[optB88-vdW] TaPt₃S₄Se₄ (#156): mean density of states in a window of roughly ±0.4 eV centred on E_F = 0.220 states/eV per atom
[DFT-LDA] Pt₅GeP (#123): mean density of states in a window of roughly ±0.4 eV centred on E_F = 0.461 states/eV per atom
[DFT-LDA] PtIn₂ (#225), Sn substitutional on Pt, site fraction 1/8: mean density of states in a window of roughly ±0.4 eV centred on E_F = 0.384 states/eV per atom
[r2SCAN+rVV10] Zr5CoSb3 (P63/mcm), Ta substituting for Zr (17-fold site), 1 in 20: mean density of states in a window of roughly ±0.4 eV centred on E_F = 0.621 states/eV per atom
[hybrid DFT (HSE06)] Ti₅Ta₃N₄ (#99), Zr substitutional on Ti (site 1 of 5), site fraction 1/20: mean density of states in a window of roughly ±0.4 eV centred on E_F = 0.433 states/eV per atom
[DFT (r2SCAN)] Hf3Ta4NbC8 (P2/m), Zr substituting for Ta (site 1 of 3), 1 in 8: mean density of states in a window of roughly ±0.4 eV centred on E_F = 0.253 states/eV per atom
[revTPSS] Ag₂Pt₂AlGa (#6): mean density of states in a window of roughly ±0.4 eV centred on E_F = 0.256 states/eV per atom
[DFT (r2SCAN)] Sr₂CaPt₇Al₂ (#12), Ge substitutional on Al, site fraction 1/6: mean density of states in a window of roughly ±0.4 eV centred on E_F = 0.363 states/eV per atom
[hybrid DFT (HSE06)] Ti₂Au₂AlIn (#38) (remark: doubtful: the average over energy may be far from the value at the Fermi level itself, and can even change the other way): mean density of states in a window of roughly ±0.4 eV centred on E_F = 0.520 states/eV per atom
[SG4] CaNi3O4 (Pm-3n), neutral O vacancy, 32-atom cell: mean density of states in a window of roughly ±0.4 eV centred on E_F = 0.491 states/eV per atom
[DFT (PBEsol)] Y₅Te (#123): mean density of states in a window of roughly ±0.4 eV centred on E_F = 1.317 states/eV per atom
[DFT (PBEsol)] Zn7Al (C2/m): mean density of states in a window of roughly ±0.4 eV centred on E_F = 0.326 states/eV per atom
[rVV10] W₂TiMoS₈ (#156), neutral H interstitial, simulation box of 48 atoms: mean density of states in a window of roughly ±0.4 eV centred on E_F = 0.158 states/eV per atom
[optB88-vdW] Pd₆BBi₂ (#225), Sn substitutional on Bi, site fraction 1/8: mean density of states in a window of roughly ±0.4 eV centred on E_F = 0.573 states/eV per atom
[DFT-LDA] Ti₃Te₂Se₂ (#6), Br substitutional on Se (site 2 of 4), 12.5% Br substitution: mean density of states in a window of roughly ±0.4 eV centred on E_F = 0.611 states/eV per atom
[rMS-RPBEl] Co4N (Pm-3m), P substituting for N, 1 in 8: mean density of states in a window of roughly ±0.4 eV centred on E_F = 0.779 states/eV per atom, DOS spin polarization near E_F = -67.08 %, total magnetic moment per cell = 48.14 Bohr magnetons, maximum spin magnetic moment on a single atom = 2.084 Bohr magnetons
[DFT (PBEsol)] ThOsSi3 (I4mm), neutral Th-on-Os antisite, 25-atom cell: mean density of states in a window of roughly ±0.4 eV centred on E_F = 0.528 states/eV per atom
[MS1] Mg₃ScZn₈ (#156), neutral Mg antisite on the Zn site (site 2 of 4), simulation box of 36 atoms: mean density of states in a window of roughly ±0.4 eV centred on E_F = 0.343 states/eV per atom
[hybrid DFT (HSE06)] NbAu₂ (#191), Bi substitutional on Nb, site fraction 1/9: mean density of states in a window of roughly ±0.4 eV centred on E_F = 0.370 states/eV per atom
[rev-vdW-DF2] Ca₅Ir₃O₁₂ (#189), Zr substitutional on Ca (7-fold site), site fraction 1/10 (remark: doubtful: the average over energy may be far from the value at the Fermi level itself, and can even change the other way): mean density of states in a window of roughly ±0.4 eV centred on E_F = 0.480 states/eV per atom
[r2SCAN+SOC] α′-Ag₃In, Ni substitutional on Ag, 16.7% Ni substitution: mean density of states in a window of roughly ±0.4 eV centred on E_F = 0.375 states/eV per atom
[DFT (PBEsol)] TaFe₄In (#216): mean density of states in a window of roughly ±0.4 eV centred on E_F = 0.819 states/eV per atom, DOS spin polarization near E_F = -5.22 %, maximum spin magnetic moment on a single atom = 1.800 Bohr magnetons
[r2SCAN+rVV10] MnZnFe4O8 (F-43m), Ni substituting for Fe, 1 in 8 (remark: doubtful: the average over energy may be far from the value at the Fermi level itself, and can even change the other way): mean density of states in a window of roughly ±0.4 eV centred on E_F = 0.267 states/eV per atom, DOS spin polarization near E_F = 70.88 %
[SCAN+rVV10] Cu₄Zn₈Sn (#12), Hg substitutional on Zn (14-fold site), site fraction 1/16: mean density of states in a window of roughly ±0.4 eV centred on E_F = 0.277 states/eV per atom